Simulation summary

Formula; Symmetry; Case; Theory; Mean distance to the nearest neighbour [Å]; Distance between the film's outermost nuclei [Å]; Shortest distance between two atoms [Å]
SrCdSi3; #107; (100) surface plane, 4.6 Å thick layer; DFT-PBE; 2.664; 2.503; 2.403